Compound  Symmetry  Case  Functional  Remark  Result
tetragonal CaIn2Se4  I422  -  GW (G0W0 from r2SCAN)  -  calculated energy gap 2.75 eV
Ta2WMo  P4/mmm  -  optB88-vdW  -  N(E) within ~0.2 eV of EF 0.691 states/eV per atom; average Fermi velocity 6.571 10⁵ m/s
rhombohedral InGaAsSb  R3m  -  DFT-r2SCAN  -  mean atomic volume 28.8 Å³ per atom
tetragonal RbMg4Sb3  P4/mmm  8 GPa  DFT-HSE06  -  length of lattice vector a 4.452 Å; c 10.28 Å; mass density 4.467 g cm⁻³; ⟨dNN⟩ 2.853 Å; min. Sb–1NN distance 2.726 Å; longest center-to-vertex distance in the Sb coordination polyhedron 2.836 Å
rhombohedral CrAlF6  R-3  -  AK13  -  magnetization M 0.38 μ_B/atom
monoclinic YScCu2Te4  P2/m  -  PET-OMat-S (machine-learned potential)  -  mean atomic volume 27.5 Å³ per atom
tetragonal MnFe2Ru  I4/mmm  -  RPA@r2SCAN  doubtful: it includes the strain energy of another functional's geometry  formation energy 0.17 eV/atom
orthorhombic NbCoPd  Imm2  -  SCAN+rVV10  -  mean atomic volume 14.2 Å³ per atom
monoclinic KNaTeBr4Cl2  C2  -  rSCAN  doubtful: it includes the strain energy of another functional's geometry  formation energy -1.24 eV/atom
Ga2Al5P4Bi3  R3m  -  DFT-PBEsol  -  formation energy -0.15 eV/atom
monoclinic Ba2La2TeS3  Cm  -  PET-OMAD-S (machine-learned potential)  -  B0 56 GPa
orthorhombic PdGa  Pnma  -  DFT-r2SCAN  doubtful: it relaxed to a cell whose proportions differ from the given one's by over 8%; without LO-TO splitting  highest-frequency Γ mode without LO–TO splitting 213 1/cm
orthorhombic SnGeSi2O8  Cmmm  -  DFT-r2SCAN  -  polycrystalline transverse sound velocity 5.315 km/s; ΘD (elastic) 838.3 K
monoclinic Rb2InSbTe4  P2/m  -  MGGAC  -  effective mass of electrons 0.37 m0
rhombohedral BeHg3SeTe3  R3m  -  DFT-HSE06  -  formation energy -0.28 eV/atom
tetragonal NiRh4Al5  P4/m  -  LAK  -  N(E) within ~0.2 eV of EF 0.365 states/eV per atom